Q: What does r2SCAN meta-GGA give for In (space group P4132)?
A: The absorption cross section per unit volume of a small sphere in water from 400 to 700 nm is 3.9 μm²/μm³ and the absorption cross section per unit volume of a small sphere in water from 700 to 1350 nm is 0.95 μm²/μm³.

Task: estimate the r2SCAN meta-GGA result for orthorhombic Hf3Co2Cu (space group Cmmm).
Answer: absorption cross section per unit volume of a small sphere in water from 400 to 700 nm 14 μm²/μm³ and absorption cross section per unit volume of a small sphere in water from 700 to 1350 nm 7.3 μm²/μm³

Task: estimate the r²SCAN+rVV10 result for monoclinic Mg2In3Bi4 (space group C2/m).
Answer: absorption cross section per unit volume of a small sphere in water from 400 to 700 nm 9.0 μm²/μm³ and absorption cross section per unit volume of a small sphere in water from 700 to 1350 nm 2.6 μm²/μm³

Task: estimate the r2SCAN meta-GGA result for cubic BaAu (space group Pm-3m).
Answer: absorption cross section per unit volume of a small sphere in water from 400 to 700 nm 32 μm²/μm³ and absorption cross section per unit volume of a small sphere in water from 700 to 1350 nm 15 μm²/μm³

Task: estimate the r2SCAN meta-GGA result for tetragonal TiPdPt14 (space group P4/mmm).
Answer: absorption cross section per unit volume of a small sphere in water from 400 to 700 nm 11 μm²/μm³ and absorption cross section per unit volume of a small sphere in water from 700 to 1350 nm 2.4 μm²/μm³

Q: What does r²SCAN+rVV10 give for monoclinic NiCo3Se8 (space group C2/m)?
A: The absorption cross section per unit volume of a small sphere in water from 400 to 700 nm is 17 μm²/μm³ and the absorption cross section per unit volume of a small sphere in water from 700 to 1350 nm is 6.0 μm²/μm³.

Q: What does r2SCAN meta-GGA give for hexagonal Ti4AlC2Sb (space group P-6m2)?
A: The absorption cross section per unit volume of a small sphere in water from 400 to 700 nm is 16 μm²/μm³ and the absorption cross section per unit volume of a small sphere in water from 700 to 1350 nm is 5.2 μm²/μm³.

Q: What does r2SCAN meta-GGA give for CsCl-type CoAl?
A: The absorption cross section per unit volume of a small sphere in water from 400 to 700 nm is 18 μm²/μm³ and the absorption cross section per unit volume of a small sphere in water from 700 to 1350 nm is 6.3 μm²/μm³.

Q: What does r2SCAN meta-GGA give for tetragonal La2Ru (space group P42/mnm)?
A: The absorption cross section per unit volume of a small sphere in water from 400 to 700 nm is 14 μm²/μm³ and the absorption cross section per unit volume of a small sphere in water from 700 to 1350 nm is 4.1 μm²/μm³.

Task: estimate the r2SCAN meta-GGA result for tetragonal MgNbIr2 (space group P4/mmm).
Answer: absorption cross section per unit volume of a small sphere in water from 400 to 700 nm 14 μm²/μm³ and absorption cross section per unit volume of a small sphere in water from 700 to 1350 nm 5.4 μm²/μm³

Task: estimate the r2SCAN meta-GGA result for HfNb4In (space group Cmmm).
Answer: absorption cross section per unit volume of a small sphere in water from 400 to 700 nm 14 μm²/μm³ and absorption cross section per unit volume of a small sphere in water from 700 to 1350 nm 3.9 μm²/μm³

Task: estimate the r2SCAN meta-GGA result for ScNiSi3 (space group Cmmm).
Answer: absorption cross section per unit volume of a small sphere in water from 400 to 700 nm 12 μm²/μm³ and absorption cross section per unit volume of a small sphere in water from 700 to 1350 nm 5.0 μm²/μm³

Q: What does r²SCAN+rVV10 give for monoclinic La6IrP2S3 (space group C2/m)?
A: The absorption cross section per unit volume of a small sphere in water from 400 to 700 nm is 9.0 μm²/μm³ and the absorption cross section per unit volume of a small sphere in water from 700 to 1350 nm is 16 μm²/μm³.

Task: estimate the r2SCAN meta-GGA result for tetragonal YRh2Si2 (space group I4/mmm).
Answer: absorption cross section per unit volume of a small sphere in water from 400 to 700 nm 22 μm²/μm³ and absorption cross section per unit volume of a small sphere in water from 700 to 1350 nm 4.9 μm²/μm³

Q: What does r2SCAN meta-GGA give for tetragonal Tb2Mg (space group I4/mmm)?
A: The absorption cross section per unit volume of a small sphere in water from 400 to 700 nm is 17 μm²/μm³ and the absorption cross section per unit volume of a small sphere in water from 700 to 1350 nm is 6.1 μm²/μm³.

Q: What does r2SCAN meta-GGA give for orthorhombic ScW6Mo5 (space group Immm)?
A: The absorption cross section per unit volume of a small sphere in water from 400 to 700 nm is 11 μm²/μm³ and the absorption cross section per unit volume of a small sphere in water from 700 to 1350 nm is 3.9 μm²/μm³.